Computed values

Cl2Ni7O18Te6 (space group #148) by r²SCAN+U → shear modulus 22 GPa, Young's modulus 59 GPa